Simulation summary

Crystal	Case	Functional	Remark	Result
Ce-doped m-ZrO<sub>2</sub> (P21/c), 6.25 cat% Ce	clamped to the polar phase's (001) plane at +2% biaxial strain, in its own lowest orientation, one quasi-random Zr30Ce2O64 cell	r2SCAN+rVV10	-	monoclinic angle β 99.4 degrees; volume per cation 35.78 Å3; average in-plane normal stress, (σ<sub>1</sub> + σ<sub>2</sub>)/2, tension positive 0.1 GPa
α-cristobalite SiO2(101) with 4.9 single silanols per nm²	etch step (*O)Si(OH)3 + HCOOH(g) → *OH + Si(OCHO)(OH)3(g) (HCOOH breaking the last Si-O back bond; once the site has reacted with 2 H2O), 1.63 nm² cell	r2SCAN+rVV10	charges from the smooth valence density	Bader effective charge of the reacting Si atom at the reaction's saddle point 3.21 e; Bader effective charge of the reacting H atom at the reaction's saddle point 0.71 e
Al(CH<sub>3</sub>)<sub>2</sub>Br(ads) on Mo(111)	-	r2SCAN+rVV10//rev-vdW-DF2	the same calculation in rev-vdW-DF2 missed its lab check on binding energies	G<sub>ads</sub> (harmonic), 10 Pa, 200 °C -2.44 eV; G<sub>ads</sub> (harmonic), 10 Pa, 300 °C -2.14 eV; G<sub>ads</sub> (harmonic), 10 Pa, 400 °C -1.85 eV
amorphous indium gallium oxide with an atomic In:Ga ratio of 3:1	O atom (neighbours In at 2.12 Å (which has 5 O), In at 2.16 Å (5 O), In at 2.27 Å (5 O), In at 2.34 Å (4 O); 3.14 Å from the defect) at an O vacancy holding one H (charge -1; as H on metal; the missing O was bonded to 4 In; nearest metals Ga at 1.6 Å, In at 2.2 Å, In at 2.3 Å, In at 2.6 Å and In at 3.7 Å)	LAK on r2SCAN geometries	such values missed their lab check; a learned potential made the glass; it may ionize in a larger cell; metals trap two of the electrons, and in HSE06 such forms are almost never as stable as charge +1	¹⁷O quadrupole coupling constant (C_Q) -2.15 MHz; EFG tensor asymmetry 0.60
amorphous InGaZnO<sub>4</sub> with an amorphous SiO<sub>2</sub> overlayer	O atom (bonded to 1 Si at 1.63 Å, 1 Ga at 1.95 Å and 1 Zn at 1.98 Å; 0.2 Å into the amorphous InGaZnO4 from the interface) in a stack	HSE06 ΔSCF	atoms' shifts narrowly missed their lab check; one small model of the interface	O 1s XPS peak shift towards higher binding energy from the average position inside the amorphous InGaZnO<sub>4</sub> 0.50 eV
COOH* → CO* + OH* on Rh(111)	-	harmonic transition-state theory on optB88-vdW//rev-vdW-DF2	the same calculation in rev-vdW-DF2 missed its lab check on barriers	log10(k<sub>1</sub>/s⁻¹), forward step, T = 200 °C 9.0; log10(k<sub>1</sub>/s⁻¹), forward step, T = 300 °C 9.8; log10(k<sub>1</sub>/s⁻¹), forward step, T = 400 °C 10.4; log10 k<sub>b</sub> (s⁻¹ per site, unit coverages) at 300 °C 4.3
substitutional O at the Ni site 1.6 Å below the Ni/Si-terminated NiSi(010) surface	axes b < a < c, O relaxes off the site	BEEF-vdW on rescaled rev-vdW-DF2 geometries	the same calculation in rev-vdW-DF2 missed its lab check on pure metals	formation energy of substitutional O from gaseous H<sub>2</sub>O, yielding H<sub>2</sub> gas and ferromagnetic bulk Ni 0.30 eV; segregation energy ΔE<sub>seg</sub> referenced to a like site 5.0 Å beneath the surface (negative values favour this site) -2.11 eV
gaseous TaEt3	-	ωB97M-V//PBE0-D3(BJ)	a ground state's spin is unsure	ground-state spin multiplicity 1